Simulation summary

DFT-r2SCAN run on Li₄PdGeO₆ (C2) finished: mean Bader effective charge QB of Li = 0.90 e, mean Bader effective charge QB of Pd = 1.44 e, mean Bader effective charge QB of Ge = 2.48 e, mean Bader effective charge QB of O = -1.25 e
DFT-r2SCAN run on Fe₂Cu₂Al₃ (Cmmm) finished: mean Bader effective charge QB of Fe = -0.63 e, mean Bader effective charge QB of Cu = -1.01 e, mean Bader effective charge QB of Al = 1.10 e
r²SCAN+rVV10 run on C₁₂H₁₁N₅O₆S (P-1) finished: mean Bader effective charge QB of C = 0.50 e, mean Bader effective charge QB of H = 0.18 e, mean Bader effective charge QB of O = -1.02 e, mean Bader effective charge QB of N = -1.01 e, mean Bader effective charge QB of S = 3.22 e
r²SCAN+rVV10 run on AgHgI (Pm) finished: mean Bader effective charge QB of Ag = 0.33 e, mean Bader effective charge QB of Hg = 0.01 e, mean Bader effective charge QB of I = -0.34 e
DFT-r2SCAN run on Sc₄Co₃Pt (Pmmm) finished: mean Bader effective charge QB of Sc = 1.49 e, mean Bader effective charge QB of Co = -1.34 e, mean Bader effective charge QB of Pt = -1.94 e
r²SCAN+rVV10 run on CsCeAuTe₃ (Cmcm) finished: mean Bader effective charge QB of Cs = 0.77 e, mean Bader effective charge QB of Ce = 1.68 e, mean Bader effective charge QB of Au = -0.39 e, mean Bader effective charge QB of Te = -0.69 e
DFT-r2SCAN run on NaAcCr₂O₈ (I-4m2) finished: mean Bader effective charge QB of Na = 0.92 e, mean Bader effective charge QB of Cr = 2.20 e, mean Bader effective charge QB of Ac = 2.41 e, mean Bader effective charge QB of O = -0.97 e
r²SCAN+U run on Ba₃AcMn₂O₈ (Amm2) finished: mean Bader effective charge QB of Ba = 1.53 e, mean Bader effective charge QB of Mn = 1.86 e, mean Bader effective charge QB of Ac = 2.24 e, mean Bader effective charge QB of O = -1.32 e
DFT-r2SCAN run on Sc2Zn15Ga2 (R-3m) finished: mean Bader effective charge QB of Sc = 1.52 e, mean Bader effective charge QB of Zn = -0.17 e, mean Bader effective charge QB of Ga = -0.24 e
r²SCAN+U run on FeRh₂IrO₈ (Cmmm) finished: mean Bader effective charge QB of Fe = 1.96 e, mean Bader effective charge QB of Rh = 1.69 e, mean Bader effective charge QB of Ir = 2.07 e, mean Bader effective charge QB of O = -0.93 e
DFT-r2SCAN run on ScMgAl4 (F-43m) finished: mean Bader effective charge QB of Sc = 1.39 e, mean Bader effective charge QB of Mg = 1.55 e, mean Bader effective charge QB of Al = -0.74 e
r²SCAN+rVV10 run on Rb5Au2OCl (Immm) finished: mean Bader effective charge QB of Rb = 0.79 e, mean Bader effective charge QB of Au = -0.80 e, mean Bader effective charge QB of O = -1.47 e, mean Bader effective charge QB of Cl = -0.88 e
r²SCAN+rVV10 run on Sn₄Te₃Se (Cmmm) finished: mean Bader effective charge QB of Sn = 0.74 e, mean Bader effective charge QB of Te = -0.69 e, mean Bader effective charge QB of Se = -0.90 e
r²SCAN+rVV10 run on Li₂BaBr₄ (I-42d) finished: mean Bader effective charge QB of Li = 0.90 e, mean Bader effective charge QB of Ba = 1.57 e, mean Bader effective charge QB of Br = -0.84 e
DFT-r2SCAN run on CeAuSn (P6₃/mmc) finished: mean Bader effective charge QB of Ce = 1.56 e, mean Bader effective charge QB of Au = -1.15 e, mean Bader effective charge QB of Sn = -0.40 e
DFT-r2SCAN run on HfCu2 (I4/mmm) finished: mean Bader effective charge QB of Hf = 1.38 e, mean Bader effective charge QB of Cu = -0.69 e
r²SCAN+U run on Na₂SrPuBr₈ (P2/m) finished: mean Bader effective charge QB of Na = 0.89 e, mean Bader effective charge QB of Sr = 1.61 e, mean Bader effective charge QB of Pu = 2.13 e, mean Bader effective charge QB of Br = -0.69 e
r²SCAN+rVV10 run on C12H10N6 (P-1) finished: mean Bader effective charge QB of C = 0.36 e, mean Bader effective charge QB of H = 0.16 e, mean Bader effective charge QB of N = -0.98 e
DFT-r2SCAN run on CrMn₂AlC (P4/mmm) finished: mean Bader effective charge QB of Cr = 0.49 e, mean Bader effective charge QB of Mn = 0.42 e, mean Bader effective charge QB of Al = 0.43 e, mean Bader effective charge QB of C = -1.75 e
r²SCAN+rVV10 run on AgPtCl₆ (C2/c) finished: mean Bader effective charge QB of Ag = 0.83 e, mean Bader effective charge QB of Pt = 1.08 e, mean Bader effective charge QB of Cl = -0.32 e
r²SCAN+U run on Ba4Nd2Cu2O9 (P-4n2) finished: mean Bader effective charge QB of Ba = 1.51 e, mean Bader effective charge QB of Nd = 2.13 e, mean Bader effective charge QB of Cu = 1.03 e, mean Bader effective charge QB of O = -1.37 e
DFT-r2SCAN run on La₃Pd₂Cu₃ (Cmcm) finished: mean Bader effective charge QB of La = 1.44 e, mean Bader effective charge QB of Pd = -1.15 e, mean Bader effective charge QB of Cu = -0.67 e
DFT-r2SCAN run on SrLu₂F₈ (C2/m) finished: mean Bader effective charge QB of Sr = 1.76 e, mean Bader effective charge QB of Lu = 2.37 e, mean Bader effective charge QB of F = -0.81 e
DFT-r2SCAN run on Nb₂Rh₂In (P4/mbm) finished: mean Bader effective charge QB of Nb = 1.19 e, mean Bader effective charge QB of Rh = -1.18 e, mean Bader effective charge QB of In = -0.01 e
DFT-r2SCAN run on Ti2Cu3Al (P63/mmc) finished: mean Bader effective charge QB of Ti = 1.16 e, mean Bader effective charge QB of Cu = -1.11 e, mean Bader effective charge QB of Al = 1.00 e
DFT-r2SCAN run on PrZnGa (P6₃/mmc) finished: mean Bader effective charge QB of Pr = 1.43 e, mean Bader effective charge QB of Zn = -0.46 e, mean Bader effective charge QB of Ga = -0.97 e
r²SCAN+rVV10 run on C₈H₄N₂O₂ (P2₁/c) finished: mean Bader effective charge QB of C = 0.53 e, mean Bader effective charge QB of H = 0.16 e, mean Bader effective charge QB of O = -1.15 e, mean Bader effective charge QB of N = -1.27 e
DFT-r2SCAN run on La₃CuSiS₇ (P6₃) finished: mean Bader effective charge QB of La = 1.94 e, mean Bader effective charge QB of Cu = 0.40 e, mean Bader effective charge QB of Si = 2.71 e, mean Bader effective charge QB of S = -1.28 e
r²SCAN+U run on TlNiPuF₆ (P-31c) finished: mean Bader effective charge QB of Tl = 0.91 e, mean Bader effective charge QB of Ni = 1.48 e, mean Bader effective charge QB of Pu = 2.32 e, mean Bader effective charge QB of F = -0.78 e
DFT-r2SCAN run on Rh₅IrAl₆ (Cmmm) finished: mean Bader effective charge QB of Rh = -2.01 e, mean Bader effective charge QB of Ir = -2.76 e, mean Bader effective charge QB of Al = 2.14 e
DFT-r2SCAN run on ScPd₁₅Zn₄ (P4/mmm) finished: mean Bader effective charge QB of Sc = 1.67 e, mean Bader effective charge QB of Pd = -0.26 e, mean Bader effective charge QB of Zn = 0.57 e
r²SCAN+rVV10 run on TaOBrCl₂ (C2/m) finished: mean Bader effective charge QB of Ta = 2.71 e, mean Bader effective charge QB of O = -1.17 e, mean Bader effective charge QB of Br = -0.42 e, mean Bader effective charge QB of Cl = -0.56 e